First-principles data

- trigonal MnPtTeO₆ in P3̄1c, no. 163, (0001)-oriented surface, outermost layer half a plane of Mn, subsurface 3 O: r2SCAN+U occupied surface-state energy referenced to the valence band top 0.17 eV, direction-averaged surface stress (tensile positive) -2.2 N/m
- cubic caesium dodecaborate in Fm3̄, no. 202, (110)-oriented surface, outermost layer H, subsurface 2 H, B and B₂H₂: DFT (r2SCAN) occupied surface-state energy referenced to the valence band top 0.39 eV, direction-averaged surface stress (tensile positive) 0.0 N/m
- Sc2O2(SeO3) in P21/c, (21-1) surface, ending in OSe (out of Sc2OSe) over O, half a plane of O, half a plane of O, O, 2 O, O, 2 Sc (out of Sc2OSe) and Sc2OSe: DFT (r2SCAN) occupied surface-state energy referenced to the valence band top 0.21 eV, direction-averaged surface stress (tensile positive) 0.2 N/m
- Mg2B2O5 in P-1, (10-2) surface, ending in O over O and Mg2B2O: DFT (r2SCAN) occupied surface-state energy referenced to the valence band top 0.68 eV, empty surface state depth below EC 0.39 eV, direction-averaged surface stress (tensile positive) 0.9 N/m
- hexagonal aluminium phosphite in P6₃/m, no. 176, (112̄2)-oriented surface, outermost layer H, subsurface 2 O (out of PO₃), Al₂HPO₂ (out of Al₂HP₂O₂), O, P (out of Al₂HP₂O₂), PO (out of PO₃), H and 2 O: DFT (r2SCAN) occupied surface-state energy referenced to the valence band top 0.55 eV, empty surface state depth below EC 0.41 eV, direction-averaged surface stress (tensile positive) 0.4 N/m
- orthorhombic Ba₂TaO₅ in Pnma, no. 62, (101)-oriented surface, outermost layer 2 O, subsurface Ba: DFT (r2SCAN) occupied surface-state energy referenced to the valence band top 0.45 eV, empty surface state depth below EC 0.23 eV, direction-averaged surface stress (tensile positive) 0.1 N/m
- orthorhombic Ba₂HgS₃ in Pnma, no. 62, (101)-oriented surface, outermost layer Hg, subsurface 2 S: r2SCAN+rVV10 occupied surface-state energy referenced to the valence band top 0.26 eV, direction-averaged surface stress (tensile positive) 0.6 N/m
- rock-salt SrO in Fm-3m, (100) surface, ending in SrO over SrO: DFT (r2SCAN) occupied surface-state energy referenced to the valence band top 0.19 eV, empty surface state depth below EC 0.63 eV, direction-averaged surface stress (tensile positive) 1.7 N/m
- orthorhombic Mg₂OSe in Pmmn, no. 59, (100)-oriented surface, outermost layer Mg₂OSe, subsurface Mg₂OSe: DFT (r2SCAN) occupied surface-state energy referenced to the valence band top 0.23 eV, empty surface state depth below EC 0.82 eV, direction-averaged surface stress (tensile positive) 0.9 N/m
- rhombohedral CsGdS₂ in R3̄m, no. 166, (101̄1)-oriented surface, outermost layer half a plane of Cs, subsurface S: r2SCAN+rVV10 occupied surface-state energy referenced to the valence band top 0.17 eV, direction-averaged surface stress (tensile positive) 0.4 N/m
- rhombohedral Sr₆ScGa(BO₃)₆ in R3̄, no. 148, (314̄2)-oriented surface, outermost layer 2 O, subsurface Sr₂B₃O₄: DFT (r2SCAN) occupied surface-state energy referenced to the valence band top 1.53 eV, empty surface state depth below EC 1.11 eV, direction-averaged surface stress (tensile positive) 0.3 N/m
- β-lithium metatitanate, (101)-oriented surface, outermost layer Li₂TiO₃, subsurface Li₂TiO₃: DFT (r2SCAN) occupied surface-state energy referenced to the valence band top 0.24 eV, direction-averaged surface stress (tensile positive) 1.8 N/m
- NASICON-type AgSn₂(PO₄)₃, (011̄2)-oriented surface, outermost layer half a plane of AgO₂, subsurface PO₂: DFT (r2SCAN) occupied surface-state energy referenced to the valence band top 0.59 eV, empty surface state depth below EC 0.47 eV, direction-averaged surface stress (tensile positive) 1.9 N/m
- monoclinic bismuth indate in C2/c, no. 15, (111)-oriented surface, outermost layer half a plane of O, subsurface Bi: DFT (r2SCAN) occupied surface-state energy referenced to the valence band top 0.20 eV, empty surface state depth below EC 0.46 eV, direction-averaged surface stress (tensile positive) 0.8 N/m
- orthorhombic Y₃Si₂O₈Cl in Pnma, no. 62, (010)-oriented surface, outermost layer O, subsurface YO: DFT (r2SCAN) occupied surface-state energy referenced to the valence band top 0.35 eV, empty surface state depth below EC 0.25 eV, direction-averaged surface stress (tensile positive) 0.9 N/m
- orthorhombic Sr₃MgGe₂ in Ibam, no. 72, (011)-oriented surface, outermost layer Ge, subsurface Sr: DFT (r2SCAN) occupied surface-state energy referenced to the valence band top 0.15 eV, empty surface state depth below EC 0.28 eV, direction-averaged surface stress (tensile positive) 0.1 N/m
- orthorhombic IrSbS in Pca2₁, no. 29, (010)-oriented surface, outermost layer S, subsurface Ir: DFT (r2SCAN) occupied surface-state energy referenced to the valence band top 0.36 eV, direction-averaged surface stress (tensile positive) -0.3 N/m
- half-Heusler TiIrSb in F4̄3m, no. 216, (110)-oriented surface, outermost layer TiIrSb, subsurface TiIrSb: DFT (r2SCAN) occupied surface-state energy referenced to the valence band top 0.13 eV, empty surface state depth below EC 0.64 eV, direction-averaged surface stress (tensile positive) 1.9 N/m
- BaMg2(PO4)2 in R-3, (01-12) surface, ending in O over Mg, O and O: DFT (r2SCAN) occupied surface-state energy referenced to the valence band top 0.39 eV, empty surface state depth below EC 1.02 eV, direction-averaged surface stress (tensile positive) 1.2 N/m
- monoclinic K₃Co₂F₇ in C2, no. 5, (311)-oriented surface, outermost layer KF, subsurface Co and 2 F: r2SCAN+U occupied surface-state energy referenced to the valence band top 0.16 eV, empty surface state depth below EC 0.16 eV, direction-averaged surface stress (tensile positive) 0.2 N/m
- triclinic SrCaCu(PO₄)₂ in P1̄, no. 2, (010)-oriented surface, outermost layer O (out of SrO), subsurface PO (out of CaPO₂), O, CaO (out of CaPO₂), O, Sr (out of SrO) and Cu: DFT (r2SCAN) occupied surface-state energy referenced to the valence band top 1.28 eV, direction-averaged surface stress (tensile positive) 0.0 N/m
- B1 barium monoselenide, (210)-oriented surface, outermost layer BaSe, subsurface BaSe: r2SCAN+rVV10 occupied surface-state energy referenced to the valence band top 0.19 eV, direction-averaged surface stress (tensile positive) 0.3 N/m
- orthorhombic BaDyCuTe₃ in Cmcm, no. 63, (001)-oriented surface, outermost layer half a plane of BaCuTe, subsurface Te: r2SCAN+rVV10 (remark: 4f levels left out) occupied surface-state energy referenced to the valence band top 0.17 eV, direction-averaged surface stress (tensile positive) 0.0 N/m
- monoclinic Rb₂C₆O₄Br₂·2H₂O in P2₁/c, no. 14, (011)-oriented surface, outermost layer H, subsurface Rb: r2SCAN+rVV10 occupied surface-state energy referenced to the valence band top 0.27 eV, empty surface state depth below EC 0.14 eV, direction-averaged surface stress (tensile positive) 0.1 N/m